Simulation summary

| compound | symmetry | functional | result |
|---|---|---|---|
| Zr6Rh2N | No. 12 | r²SCAN | ε2 at 3 eV excluding the intraband (Drude) term 13; ε2 at 5 eV excluding the intraband (Drude) term 10 |
| RhF4 | No. 14 | r2SCAN+rVV10 | electron m* (∥ c) 5.7 m0; electron effective mass me* along the b direction 6.4 m0 |
| Ag8CuF6 | No. 2 | r²SCAN | average QTAIM atomic volume of Ag 17.6 Å³; average QTAIM atomic volume of Cu 8.4 Å³; average QTAIM atomic volume of F 11.1 Å³ |
| Ti2Pt2In | P42/mnm | r²SCAN | D(EF) with spin-orbit interaction 0.64 per eV per atom |